Calculated properties

When OsRu3Si4 (Im-3m) is calculated with r²SCAN, the calculated band gap is 0.00 eV.
We ran r2SCAN+rVV10 on F6TiTl2 (Fm-3m) and found that its highest zone-centre vibrational wavenumber excluding the longitudinal-optical (LO) shift is 596 cm⁻¹, its Raman shift of the strongest line from 120 to 400 cm⁻¹ is 257 cm⁻¹, its scattering efficiency S of the strongest band at Raman shifts from 120 to 400 cm⁻¹ is 117.4 10⁻⁹ per cm and steradian, its differential Raman cross-section per unit volume summed over all non-LO lines between 120 and 400 cm⁻¹ is 117.4 10⁻⁹ per cm and steradian and its integrated intensity of the strongest Raman peak between 120 and 400 cm⁻¹ relative to the whole spectrum is 60 %.
When Th6Pd5Au3 (R3) is calculated with PBE, the formation enthalpy is -0.77 eV atom⁻¹.
We ran r²SCAN on B4Cr (Pnnm) and found that its formation enthalpy is -0.27 eV atom⁻¹.
We ran r²SCAN on PbZr3 (Pm-3m) and found that its density is 8.74 g/cm3, its formation energy ΔEcp relative to the most competing phases is 32 meV/atom, its cohesive energy (E_coh) is 5.19 eV atom⁻¹ and its density of states at the Fermi level is 1.03 per eV per atom.
When BaPtSr (Pnma) is calculated with r²SCAN, the density is 6.95 g/cm3, the formation energy ΔEcp relative to the most competing phases is 66 meV/atom, the cohesive energy (E_coh) is 3.82 eV atom⁻¹ and the density of states at the Fermi level is 0.31 per eV per atom.
When AsInNi3 (Pbcm) is calculated with r²SCAN, the calculated band gap is 0.00 eV.
We ran r2SCAN+rVV10 on Ba2NiTiO5 (P4/mmm) (no spin) and found that its calculated direct gap Eg^dir is 1.11 eV.